DFT results

| Crystal | Symmetry | System | Method | Remark | Result |
|---|---|---|---|---|---|
| FePt | R-3m | - | DFT-LDA | - | orbital part of the moment on the most strongly magnetic element 0.115 Bohr magnetons |
| SrMnP | P4/nmm | at 3 GPa | r²SCAN | doubtful | orbital part of the moment on the most strongly magnetic element 0.021 Bohr magnetons |
| Fe<sub>2</sub>ZnSi | P4/mmm | uniaxially strained by +3% along [001] | DFT-LDA | - | orbital part of the moment on the most strongly magnetic element 0.039 Bohr magnetons |
| LaMnNP | P4/nmm | ε<sub>biax</sub> = +3% in the (001) plane | r²SCAN | doubtful | orbital part of the moment on the most strongly magnetic element 0.009 Bohr magnetons; total energy per atom referenced to zero strain 25.91 meV atom⁻¹; mean in-plane normal stress in the tension-positive convention 8.680 GPa |
| Mn<sub>2</sub>AlGa | P4/mmm | using the Mn<sub>2</sub>CuGa cell parameters | GGA-PBEsol | - | orbital part of the moment on the most strongly magnetic element 0.022 Bohr magnetons |
| FeCoGa | I4mm | - | WC | - | orbital part of the moment on the most strongly magnetic element 0.071 Bohr magnetons |
| TiMnFePt | F-43m | +2.25% biaxial strain in the (001) plane | GGA-PBEsol | - | orbital part of the moment on the most strongly magnetic element 0.023 Bohr magnetons; total energy per atom referenced to zero strain 7.110 meV atom⁻¹; mean in-plane normal stress in the tension-positive convention 4.292 GPa |
| CrFe<sub>5</sub>Zn<sub>2</sub> | I4/mmm | - | rVV10 | doubtful | orbital part of the moment on the most strongly magnetic element -0.001 Bohr magnetons; polycrystalline Poisson's ratio ν (Hill average) 0.254; polycrystalline longitudinal sound velocity 6.027 km/s; transverse elastic wave velocity in the polycrystal 3.463 km/s; elastic Debye temperature θ<sub>D</sub> 502.6 K |
| L21 ZrCo<sub>2</sub>Ga | - | ε<sub>biax</sub> = -2% in the (001) plane | GGA-PBEsol | - | orbital part of the moment on the most strongly magnetic element 0.010 Bohr magnetons; total energy per atom referenced to zero strain 8.716 meV atom⁻¹; mean in-plane normal stress in the tension-positive convention -4.468 GPa |
| FeCo2Pd | P3m1 | - | GGA-PBEsol | - | orbital part of the moment on the most strongly magnetic element 0.080 Bohr magnetons; elastic constant C<sub>11</sub> 307.2 GPa; elastic constant C<sub>12</sub> 190.0 GPa; elastic constant C<sub>13</sub> 132.8 GPa; elastic constant C<sub>33</sub> 364.9 GPa; elastic constant C<sub>44</sub> -1.17 GPa |
| MnCo2Ge | Fm-3m | +3% biaxial strain in the (001) plane | DFT-LDA | - | orbital part of the moment on the most strongly magnetic element 0.018 Bohr magnetons; total energy per atom referenced to zero strain 16.85 meV atom⁻¹; mean in-plane normal stress in the tension-positive convention 8.098 GPa |
| Cr<sub>3</sub>Ge | Fm-3m | ε<sub>biax</sub> = +1% in the (111) plane | GGA-PBEsol | - | orbital part of the moment on the most strongly magnetic element 0.000 Bohr magnetons; total energy per atom referenced to zero strain 2.168 meV atom⁻¹; mean in-plane normal stress in the tension-positive convention 3.139 GPa |
| FeNi<sub>3</sub> | P4/mmm | - | r²SCAN | not the ground state; doubtful | orbital part of the moment on the most strongly magnetic element 0.046 Bohr magnetons |
| Mn2FeAs | F-43m | +3% biaxial strain in the (110) plane | DFT-LDA | - | orbital part of the moment on the most strongly magnetic element 0.018 Bohr magnetons; total energy per atom referenced to zero strain 22.08 meV atom⁻¹; mean in-plane normal stress in the tension-positive convention 10.07 GPa |
| Heusler Co<sub>2</sub>FeSi | - | [111] axis strained by +3%, remaining dimensions unchanged | GGA-PBEsol | - | orbital part of the moment on the most strongly magnetic element 0.071 Bohr magnetons; total energy per atom referenced to zero strain 11.15 meV atom⁻¹; uniaxial stress σ (positive in tension) 10.95 GPa |
| L12 AlCo<sub>3</sub> | - | ε<sub>biax</sub> = +1.5% in the (001) plane | DFT-LDA | - | orbital part of the moment on the most strongly magnetic element 0.092 Bohr magnetons |
| MoFe<sub>2</sub>Pt | I-4m2 | - | DFT-LDA | - | orbital part of the moment on the most strongly magnetic element 0.059 Bohr magnetons |
| TaIrCo<sub>4</sub> | F-43m | ε<sub>biax</sub> = +0.75% in the (001) plane | r²SCAN | doubtful | orbital part of the moment on the most strongly magnetic element 0.068 Bohr magnetons; total energy per atom referenced to zero strain 1.419 meV atom⁻¹; mean in-plane normal stress in the tension-positive convention 2.656 GPa |
| Mn<sub>4</sub>N | Pm-3m | +3% (110) biaxial strain, out-of-plane dimension fixed | r²SCAN | doubtful | orbital part of the moment on the most strongly magnetic element 0.002 Bohr magnetons; total energy per atom referenced to zero strain 17.50 meV atom⁻¹; mean in-plane normal stress in the tension-positive convention 6.792 GPa |
| MgCdCo<sub>2</sub>Ni<sub>2</sub>In<sub>2</sub> | P-4m2 | under 2 GPa | r²SCAN | doubtful | orbital part of the moment on the most strongly magnetic element 0.074 Bohr magnetons |
| FeIr<sub>4</sub>Zn<sub>2</sub>Sn | P4/mmm | - | DFT-LDA | - | orbital part of the moment on the most strongly magnetic element 0.080 Bohr magnetons; polycrystalline Poisson's ratio ν (Hill average) 0.338; polycrystalline longitudinal sound velocity 4.855 km/s; transverse elastic wave velocity in the polycrystal 2.401 km/s; elastic Debye temperature θ<sub>D</sub> 334.3 K |
| Co<sub>3</sub>Ga | Pm-3m | ε<sub>biax</sub> = -1% in the (001) plane | WC | - | orbital part of the moment on the most strongly magnetic element 0.096 Bohr magnetons |
| D03 Mn<sub>3</sub>Si | - | uniaxially strained by -1% along [111] | GGA-PBEsol | doubtful | orbital part of the moment on the most strongly magnetic element 0.011 Bohr magnetons; total energy per atom referenced to zero strain 1.353 meV atom⁻¹; uniaxial stress σ (positive in tension) -3.730 GPa |
| Fe<sub>2</sub>CrCSn | P4/mmm | ε<sub>biax</sub> = +2% in the (001) plane | r²SCAN | doubtful | orbital part of the moment on the most strongly magnetic element 0.050 Bohr magnetons; total energy per atom referenced to zero strain 10.40 meV atom⁻¹; mean in-plane normal stress in the tension-positive convention 6.098 GPa |